Task: estimate the HSE06 hybrid DFT result for Ca substituting for Cu (site 1 of 2) in Cu3Nb2O8 [P-1] (site fraction 1/6) (remark: not the ground state; doubtful: it includes the strain energy of another functional's geometry).
Answer: ΔE_sub -4.7 eV

Task: estimate the r2SCAN meta-GGA result for the (10-11) surface of CoCu [R-3m] (4.3 Å film).
Answer: near-Fermi-level density of states (DOS, window half-width ≈ 0.2 eV) 0.710 states/eV per atom, spin polarisation near the Fermi level -58.09 % and largest local magnetic moment (spin contribution) 1.992 Bohr magnetons

Q: What does GAM give for Lu substituting for Ca in a sheet of CaFAt (site fraction 1/8) (remark: doubtful: the moment doesn't fit the electron count, so bands are partly filled on this k-mesh)?
A: The net spin magnetisation per cell is 0.778 Bohr magnetons and the largest local magnetic moment (spin contribution) is 0.334 Bohr magnetons.

Q: What does r2SCAN meta-GGA give for a neutral interstitial B atom in Ba2Pd3AuSn4 [P-4m2] (periodic cell with 30 atoms)?
A: The largest host-atom relaxation distance is 0.510 Å.

Task: estimate the HSE06 hybrid DFT result for La4In3GaO12 [P-1].
Answer: cell volume per atom 14 Å3/atom

Task: estimate the DFT (PBEsol) result for Co substituting for Al (site 1 of 3) in ScAl2N3 [P-6m2] (1 in 12).
Answer: net spin magnetisation per cell 2 Bohr magnetons and largest local magnetic moment (spin contribution) 1.457 Bohr magnetons

Q: What does DFT (PBEsol) give for Zn substituting for Mg in Mg2Rh5B2Ge [P4/mbm] (x_Zn = 25%)?
A: The near-Fermi-level density of states (DOS, window half-width ≈ 0.4 eV) is 0.229 states/eV per atom.

Q: What does DFT-LDA give for Fe13Si3 [Pm-3m]?
A: The near-Fermi-level density of states (DOS, window half-width ≈ 0.4 eV) is 1.024 states/eV per atom, the spin polarisation near the Fermi level is 22.47 % and the largest local magnetic moment (spin contribution) is 2.313 Bohr magnetons.

Q: What does BEEF-vdW give for NiAs-type SnCu [P63/mmc]?
A: The near-Fermi-level density of states (DOS, window half-width ≈ 0.4 eV) is 0.375 states/eV per atom.

Task: estimate the r2SCAN+rVV10 result for the neutral As vacancy (site 1 of 3) in Ga6AlAs7 [R3] (vs. pure elements, 42 atoms/cell) (remark: doubtful: it includes the strain energy of another functional's geometry).
Answer: energy of formation 4.0 eV

Q: What does DFT (PBEsol) give for Sr3V2O8 [R-3m] (remark: doubtful)?
A: The directional harmonic mean hole mass ⟨1/mh*⟩⁻¹ is 2.030 m₀.

Q: What does MS1 give for the Pd5Sn(110) surface [C2/m] (film thickness 10.8 Å)?
A: The WF is 4.7 eV.

Task: estimate the DFT (PBEsol) result for neutral antisite N on the As sublattice in Ga3AlN3As [Cm] (vs. pure elements, 32 atoms/cell).
Answer: energy of formation -2.2 eV

Q: What does DFT (PBEsol) give for the CaPt2AlSi(100) surface [P4/nmm] (film thickness 16.5 Å)?
A: The near-Fermi-level density of states (DOS, window half-width ≈ 0.2 eV) is 0.502 states/eV per atom.

Q: What does r2SCAN+rVV10 give for CaY2Cu2Al7 [R-3m]?
A: The near-Fermi-level density of states (DOS, window half-width ≈ 0.4 eV) is 0.364 states/eV per atom.

Task: estimate the N12 result for NiAuAgIn2 [P3m1].
Answer: near-Fermi-level density of states (DOS, window half-width ≈ 0.4 eV) 0.492 states/eV per atom

Q: What does r2SCAN+rVV10 give for the neutral Ga vacancy (site 2 of 3) in Ga3Al2N2P3 [Cm] (periodic cell with 30 atoms) (remark: doubtful: the moment doesn't fit the electron count, so bands are partly filled on this k-mesh)?
A: The net spin magnetisation per cell is 1.148 Bohr magnetons and the largest local magnetic moment (spin contribution) is 0.275 Bohr magnetons.

Task: estimate the r2SCAN+D3(BJ)-ATM+SOC result for the Rb2H2Te(010) surface [C2/c] (film thickness 8.9 Å) (remark: doubtful: it includes the strain energy of another functional's geometry).
Answer: γ_surf 0.3 J m⁻²

Q: What does DFT (PBEsol) give for the ErGa(100) surface [Cmcm] (film thickness 4.3 Å)?
A: The γ_surf is 1.1 J m⁻².

Q: What does DFT (PBEsol) give for Al substituting for Te in Cu3TeS3F [R3m] (1 in 4)?
A: The ΔE_sub is -3.4 eV.

Task: estimate the HSE06 hybrid DFT result for KTlCl2 [Fm-3m].
Answer: theoretical smallest direct gap 5.308 eV

Task: estimate the PBEsol+DMFT result for NbV2Ru6Zn3 [Immm].
Answer: maximum long-time d-shell magnetic moment in the paramagnetic phase 0.118 Bohr magnetons, maximum instantaneous local moment of a d shell 1.740 Bohr magnetons and mass enhancement factor 1.180

Q: What does DFT (PBEsol) give for CsCaAt3 [Cmcm]?
A: The average high-frequency dielectric constant is 4.272 and the directionally averaged long-wavelength refractive index is 2.067.

Q: What does r2SCAN meta-GGA give for the Cu5Al2(0001) surface [R-3m] (film thickness 14.3 Å)?
A: The near-Fermi-level density of states (DOS, window half-width ≈ 0.2 eV) is 0.354 states/eV per atom.